DFT results

VZn$_{2}$Al (space group P4/mmm, No. 123) (lattice parameters set to NbZn$_{2}$Al values) was studied in DFT-LDA, where its electronic density of states near the Fermi level (within about 0.2 eV) equals 0.390 states/eV per atom and its mean Fermi speed equals 3.922 10⁵ m/s. Ti$_{2}$S (space group P6$_{3}$/mmc, No. 194) (lattice parameters set to Zr$_{2}$S values) was studied in DFT (PBEsol), where its electronic density of states near the Fermi level (within about 0.2 eV) equals 0.964 states/eV per atom, its orientationally averaged unscreened plasma frequency equals 2.244 eV, its intraband plasma frequency ω$_{p}$ (E ∥ ab) equals 2.098 eV, its Drude ħω_p (c-axis component) equals 2.512 eV, its (ρλ)_avg over directions equals 23.73 10⁻¹⁶ Ω m² and its product of resistivity and electron mean free path in the ab plane equals 26.21 10⁻¹⁶ Ω m². LaAgGa$_{2}$Al (space group Imm2, No. 44) was studied in BEEF-vdW, where its electronic density of states near the Fermi level (within about 0.2 eV) equals 0.286 states/eV per atom. Within DFT-LDA, LaAg$_{2}$SnGe (space group I4mm, No. 107) is found to have an electronic density of states near the Fermi level (within about 0.2 eV) of 0.239 states/eV per atom.